Computed values

tetragonal InGaSb2 in I-42d | PET-MAD-S 1.6+D3(BJ) (machine-learned potential) | formation energy: -0.2 eV per atom
Al6As5N in P31m | DFT-PBEsol | formation energy: -0.5 eV per atom
Fe3Pt2 in I4/mmm | WC (remark: doubtful: it includes the strain energy of another functional's geometry) | formation energy: -0.1 eV per atom
orthorhombic RbAlSe2 in Ama2 | hybrid DFT (HSE06) | formation energy: -1.3 eV per atom
orthorhombic HfCoSi2 in Cmcm | GAM (remark: doubtful: it includes the strain energy of another functional's geometry) | formation energy: -0.8 eV per atom
trigonal ZrPd2O6 in P-31m | hybrid DFT (HSE06) | formation energy: -1.3 eV per atom
orthorhombic WTi2VO8 in Cmmm | hybrid DFT (HSE06) (remark: not the ground state; doubtful: it includes the strain energy of another functional's geometry) | formation energy: -2.7 eV per atom
monoclinic TaSn2S2Se4 in C2/m | r2SCAN+D3(BJ) | formation energy: -0.6 eV per atom
orthorhombic Cd2Hg2S2SeTe in Amm2 | rVV10 (remark: doubtful: it includes the strain energy of another functional's geometry) | formation energy: -0.3 eV per atom
tetragonal Au2In3Sb in P-4m2 | hybrid DFT (HSE06) | formation energy: -0.2 eV per atom
CrSi2 in Fddd | PET-OMat-S (machine-learned potential) | formation energy: -0.3 eV per atom [lab value: CrSi2 (P6222): formation enthalpy = -23.1 kcal/mol (298 K)]
monoclinic SnSi2GeSe8 in C2 | DFT-PBEsol | formation energy: -0.3 eV per atom
monoclinic Bi2In2Sb2Te9 in C2/m, sheet, 1 monolayer | rVV10 | formation energy: -0.1 eV per atom
cubic ScNi2Al in Fm-3m | r2SCAN+rVV10 | formation energy: -0.6 eV per atom
orthorhombic MgHgTe2 in Pmn21 | DFT-PBEsol | formation energy: -0.5 eV per atom
monoclinic TlInSe in C2/m | DFT-PBEsol | formation energy: -0.3 eV per atom
cubic CmO2 in Fm-3m | DFT-PBEsol | formation energy: -3.0 eV per atom
antiperovskite Sr3SnO in Pm-3m | DFT (r2SCAN) | formation energy: -1.7 eV per atom
monoclinic LuScTa2O8 in P2 | SevenNet-0 (machine-learned potential) | formation energy: -3.3 eV per atom
tetragonal ZrNbPd12Sb2 in I4/mmm | PET-MAD-S 1.6 (machine-learned potential) | formation energy: -0.5 eV per atom
trigonal GaAl5P4As2 in P3m1 | DFT (LDA) (remark: doubtful: it includes the strain energy of another functional's geometry) | formation energy: -0.5 eV per atom
rhombohedral RuPdSi4 in R-3m | DFT (r2SCAN) | formation energy: -0.3 eV per atom
monoclinic Cu2InSe2S in Cc | DFT (r2SCAN) | formation energy: -0.5 eV per atom
tetragonal Co2Ni7PtPd2 in I4mm | DFT-PBEsol | formation energy: 0.0 eV per atom